Simulation summary

[PBEsol] Nb3Fe [P4/mmm]: density of states within about 0.4 eV of the Fermi level = 0.856 states/eV per atom, spin polarisation near the Fermi level = 7.74 %
[r2SCAN+SOC] In7Te [Fm-3m], neutral indium-on-tellurium antisite defect, 32-atom cell: density of states within about 0.4 eV of the Fermi level = 0.422 states/eV per atom
[SevenNet-0 (machine-learned potential)] VFe2C [Pna21]: transverse speed of sound in a polycrystal = 2.996 km/s, elastic Debye temperature = 465.6 K
[LDA] Ga6AlP3As4 [Imm2], Ge substituting for Ga (site 1 of 6), 1 in 12: theoretical widest gap near the Fermi level = 0.648 eV, theoretical gap between filled and empty levels = 0.000 eV
[r2SCAN] SrGa4O7 [C2/c]: formation energy = -2.32 eV/atom
[PBEsol] SnGe2STe2 [Pm], neutral hydrogen at an interstitial site, 24-atom cell, from the pure elements: formation energy = 1.07 eV
[PBEsol] ordered CdS0.4Se0.6 [Cm], neutral selenium vacancy (site 1 of 3), 30-atom cell, from the pure elements: formation energy = 2.61 eV
[r2SCAN+rVV10] CoAl6Ge2 [P-62m], (10-10) surface, 23.0 Å film (remark: doubtful: it includes the strain energy of another functional's geometry): surface energy = 0.95 J/m2
[vdW-DF3-opt2] Mg2Hg5Te7 [Cm], neutral Te vacancy (site 1 of 7), 42-atom cell, from the pure elements (remark: doubtful: it includes the strain energy of another functional's geometry): formation energy = 2.09 eV
[optB88-vdW] HfRhAs [Pnma]: density of states within about 0.4 eV of the Fermi level = 0.260 states/eV per atom
[PET-OMat-S (machine-learned potential)] K5AuP2(11-20) [R-3m], 11.1 Å film: surface energy = 0.27 J/m2
[r2SCAN] TiTaW4 [Cmmm]: volume = 16.2 Å³/atom
[r2SCAN] VCr3Fe5 [Imm2] (remark: doubtful): magnetic moment = 1.03 μB/atom
[r2SCAN+D3(BJ)] CdZn3S2Se2 [P-4m2], nitrogen-for-sulfur substitution, 1 in 8: substitution energy = 3.63 eV
[r2SCAN] Ga6N3P2As [Pm], neutral nitrogen vacancy (site 2 of 3), 24-atom cell, from the pure elements: formation energy = 2.56 eV
[PBEsol] YPt2Ge [Pnma], Al substituting for Ge, 1 in 8: density of states within about 0.4 eV of the Fermi level = 0.364 states/eV per atom